Calculated properties

## gaseous SCl, name: sulfur monochloride
r2SCAN-D4//ωB97X-D3(BJ) results
remark: this method's mean absolute error is over its lab check's limit
EA (adiabatic): 2.34 eV

## gas-phase reaction Hf(OiPr)4 + H2O → Hf(OH)(OiPr)3 + iPrOH
transition-state theory on PBE0-D3(BJ) results
remark: not checked against measurements; the saddle lies below the separated products; the reactants first form a complex; the barrier from the reactants' complex may be much higher
log10 of the effective first-order rate constant in s⁻¹ for 100 Pa of coreactant at 200 °C: 1.7
log10 of the effective first-order rate constant in s⁻¹ for 100 Pa of coreactant at 300 °C: 1.5
log10 of the effective first-order rate constant in s⁻¹ for 100 Pa of coreactant at 400 °C: 1.3

## Pnma Rh2Si(010) with one adsorbed C atom per cell, A = 80 Å² per surface cell
r2SCAN results
mean Rh-C bond length between added atoms and substrate: 1.89 Å

## pair of neutral P and Pb atoms in vacuum, lowest-energy electronic solution found, classical scattering integral over the repulsive part of the pair potential, P impact on Pb at rest, energy as E_lab
scalar-relativistic r2SCAN results
remark: not checked against measurements
nuclear contribution to the stopping cross section at 115 eV: 113 eV Å²
nuclear contribution to the stopping cross section at 345 eV: 209 eV Å²
nuclear contribution to the stopping cross section at 1149 eV: 375 eV Å²
nuclear contribution to the stopping cross section at 3448 eV: 567 eV Å²

## gaseous SiH2ClBr⁻, doublet, anion of: bromochlorosilane
ωB97X-D3(BJ) results
H-Si-H bond angle: 108 °

## Si(100)-(2×1):H with one H per dimer atom, reaction Si-H* + MoO2Cl2 → Si-MoO2Cl* + HCl (with one of its O inserted into a bond of the surface), cell footprint 1.18 nm²
optB88-vdW//r2SCAN+rVV10 results
remark: r2SCAN+rVV10 missed its lab check on barriers; a spin crossing wasn't calculated; a structure isn't fully relaxed; other bonds change too; the saddle may be that of another motion
transition-state energy relative to the separated reactants: 0.57 eV
largest step barrier relative to a minimum on the path: 1.21 eV

## amorphous In-Ga-Zn oxide (In:Ga:Zn = 10:1:1), In atom (bonded to 5 O; 2.81 Å from the defect) at interstitial H (charge -1; as a hydroxyl; nearest metals In at 2.6 Å, In at 2.6 Å, In at 2.8 Å, In at 2.9 Å and In at 3.0 Å)
HSE06 on r2SCAN geometries results
remark: such values missed their lab check, which had only other elements; a learned potential made the glass; it may ionize in a larger cell; metals trap two of the electrons, and in HSE06 such forms are almost never as stable as charge +1; includes a lasting rearrangement of the glass
C_Q (e²qQ/h) of ¹¹⁵In: 167 MHz

## Ta-terminated rock-salt TaN(111) / Al-terminated θ-CuAl2(110) junction, bottom-to-top order, 7:3 surface-cell match, maximum strain 1.6%, 17° twist between close-packed rows of successive crystals
PBEsol results
remark: the same calculation in r2SCAN missed its lab check; an idealized interface; a lower structure may exist
work of adhesion (W_adh) between the lower TaN slab and the upper CuAl2 slab: 3.68 J m⁻²

## CO adsorbed on Mo/N-terminated β-Mo2N(001)
RPBE//rev-vdW-DF2 results
remark: the same calculation in rev-vdW-DF2 missed its lab check on binding energies
harmonic Gibbs free energy of adsorption at 10 Pa and 200 °C: -0.20 eV
harmonic Gibbs free energy of adsorption at 10 Pa and 300 °C: 0.04 eV
harmonic Gibbs free energy of adsorption at 10 Pa and 400 °C: 0.28 eV

## Al2La (space group Fd-3m), antisite aluminum on the lanthanum sublattice (AlLa)
RPBE + dilute-defect thermodynamics results
remark: not checked against measurements
effective defect formation energy E_f,eff from the local Arrhenius slope of concentration at 300 °C, stoichiometric compound: 1.55 eV
effective defect formation energy E_f,eff from the local Arrhenius slope of concentration at 300 °C, off-stoichiometric with 0.2 at.% excess Al: 0.00 eV
effective defect formation energy E_f,eff from the local Arrhenius slope of concentration at 300 °C, off-stoichiometric with 0.2 at.% excess La: 3.30 eV

## monoclinic HfO2 (space group P21/c), vacancy of O, on the O site with 3 Hf neighbours at a mean 2.08 Å, net spin 1 μB at charge +1 and 0 μB at charge 0, in a metastable form at charge 0
r2SCAN results
remark: the host also self-traps holes; such energies were too low in their lab check
vertical photoluminescence energy for hole capture at charge 0: 2.38 eV
optical ionization energy (vertical) for hole detrapping from charge +1: 4.30 eV

## gas-phase reaction SiH3(OSiH3) → SiH2 + SiH3(OH)
PBE0-D3(BJ) results
magnitude of the imaginary vibrational frequency at the first-order saddle point: 1530 cm^-1
d(Si-H) of the breaking bond in the transition state: 1.641 Å
d(Si-O) of the breaking bond in the transition state: 1.892 Å
transition-state O-H bond length (bond being formed): 1.224 Å